Crystal  Symmetry  Case  Theory  Remark  Surface energy σ [J/m²]
Cr1 Nb4 Si3(310) slab  I4/mcm  -  r²SCAN  -  2.59
Ba1 Cr2 O4(001) slab  P21/m  -  r²SCAN+rVV10  -  0.91
double perovskite Sr2AlSbO6(311) slab  -  -  r²SCAN+rVV10  -  1.74
As32 Be7 Cd8 Si16 Zn1(100) slab  I-4  -  r²SCAN  -  1.44
Co1 Nb1 O6 Sr2(211) slab  Fm-3m  NM calculation  r²SCAN  -  1.71
Be1 Ge1 N2(210) slab  Pna21  -  r²SCAN  may be polar  2.33
Co1 Ga1 U1(10-10) slab  P-62m  -  r²SCAN  -  1.68
Bi4Sb3Te  Pm  (111) surface  RPBE  -  0.15
HfRh2Au  P4/mmm  (110) surface  r²SCAN  -  2.20
H3 S6 Se2 Ta4(10-12) slab  P-6m2  -  r²SCAN  may be polar  1.10
Co3Pd  P63/mmc  (20-21) surface  r²SCAN  -  2.18
CaMn2Ge2  I4/mmm  (104) surface  r²SCAN  -  1.07
Ba3 Cu4 Sb4(401) slab  C2/m  -  r²SCAN  -  0.60
Li1 Nd1 O6 Ti2(111) slab  Pmc21  -  r²SCAN  -  1.22
B4 Mo3 Ti3(113) slab  Amm2  -  r²SCAN  -  3.22
Fe1 O6 Sr2 Ta1(010) slab  P21/c  -  r²SCAN+U  -  1.37
O4 Ru1 Y1(10-1) slab  Pc  -  r²SCAN  may be polar  1.27
Fe1 Ge1 Si30(011) slab  P1  NM calculation  r²SCAN  -  1.47
Sr5Ta4O15  P-3m1  (01-13) surface  r²SCAN  -  1.04
ZnBeSi2N4  I-4  (112) surface  r²SCAN  may be polar  3.01
ScTi7Al24  P4/mmm  (212) surface  r²SCAN  -  1.81
A15 Ta3Sn(100) slab  -  -  r²SCAN  -  2.26
As6 Ga2 Sr5(041) slab  Pbam  -  r²SCAN  -  0.64
Sc2TiPt3  P4/mmm  (213) surface  r²SCAN  -  1.47